Computed values

(2×1)-reconstructed Ge(100) surface with each dimer atom capped by one H, surface Ge atom (bonded to H and 2 Ge, and to F of the adsorbate; level with the adsorbate-free surface's top heavy atom; one of 2 alike) beside reacted ClF3 (split into ClF (on H) and 2 × F (on Ge)), coverage 0.78 per nm²
functional: PBEsol ΔSCF on r2SCAN+rVV10 geometries
remark: a 3p hole stands in for the 3d one; other products may be lower
core-level Ge 3d5/2 binding energy (from the vacuum level of the adsorbate-free surface, calibrated to one measured line): 34.64 eV
core-level Ge 3d5/2 binding-energy shift (relative to the substrate's own line): 0.93 eV